Calculated properties

We ran r2SCAN on HSE06 geometries on a defect pair of Si incorporated on the Ga sublattice and Li incorporated on the Ga sublattice in monoclinic gallium sesquioxide (charge 0, spin 1/2, on the Ga site with 4 O at a mean 1.84 Å and the Ga site with 4 O at a mean 1.84 Å, about C1 symmetry, nucleus: Li with 4 O at 1.86 to 1.99 Å, part of the defect, 1.99 Å from the atom with the most spin) and found that its isotropic ⁷Li hyperfine coupling a is -2.98 MHz, its axial ⁷Li hyperfine coupling b (A∥ = a + 2b) is 2.29 MHz, its quadrupole coupling eQVzz/h of ⁷Li is 0.19 MHz and its net spin on the atom (in its Voronoi cell) is -0.005 electrons.